First-principles data

[r2SCAN meta-GGA] FeTa2V (space group P4/mmm): volume per atom = 15.0 Å³/atom
[r2SCAN meta-GGA] Ca3Ge2In3Pt (space group P-62m): shortest In–Ge distance = 2.83 Å, shortest Pt–In distance = 2.84 Å, shortest Ca–Pt distance = 3.05 Å
[r2SCAN meta-GGA] Al3C3Cr4V2 (space group C2/c): ωp = 2.06 eV, Fermi-surface rms average of vF = 1.74 ×10⁵ m/s, bulk resistivity × electron mean free path = 23.4 ×10⁻¹⁶ Ω m², minimum plasma frequency = 0.85 eV, max. plasma freq. = 2.52 eV, resistivity scaling figure of merit ρλ for the best axis = 16.3 ×10⁻¹⁶ Ω m²
[r2SCAN meta-GGA] Mn3RuTi2 (space group P6_3/mmc): largest sphere-integrated spin magnetic moment = 2.62 Bohr magnetons, ΔE (lowest non-altermagnetic order minus lowest altermagnetic order) = -46 meV per magnetic atom